Computed values

At the rev-vdW-DF2 on r2SCAN+rVV10 geometries level, the reaction Si-C + CH3OH → Si-OCH3 + H-C of one molecule with one Si-C bond in amorphous SiBCN (hydrogen content 8 at.%, cell composition Si28B24N54C8H10) (one bond chosen for a low TS, 1.93 Å long, coordination 3 N + 1 C at the attacked Si and 2 B + 2 Si at the leaving C, angles to the bond at that C 95°, 112°, 129°) (remark: barely checked against measurements; the glass is a bond-switching model; this glass's gap and easiest reactions may be those of defects; probably about 0.2 eV too low, to judge by coupled cluster on molecules) shows an ETS (vs. free gas + empty glass) of 1.16 eV and an activation energy Ea from the lowest-energy pre-reaction state at the bond of 1.32 eV.

At the RPBE//r2SCAN+rVV10 level, the etch step (*O)SnF3 + HF(g) + H2O(g) → *OH + H2O(g) + SnF4(g) (HF breaking the last Sn-O back bond, with H2O as the proton's relay; once the site has reacted with 2 HF; Sn in place of the reacting Si atom; the site also has a dative bond to *OH) on α-cristobalite SiO2(101) with 4.9 single silanols per nm² (1.63 nm² cell) (remark: r2SCAN+rVV10 missed its lab check on barriers; a barrierless path may exist; a higher saddle may lie on the way; the saddle covers only a later part of the step) shows a transition state energy ETS referenced to the free reactants of 0.64 eV.